BaMg<sub>3</sub>Al<sub>2</sub>Ge<sub>2</sub>O<sub>10</sub>Cl<sub>2</sub> (C2, no. 5) was studied in DFT-r2SCAN, where its volume equals 13.4 Å³ per atom. Ba<sub>4</sub>MnCu<sub>4</sub>Al (P2<sub>1</sub>/m, no. 11) was studied in r2SCAN+rVV10, where its volume equals 30.7 Å³ per atom.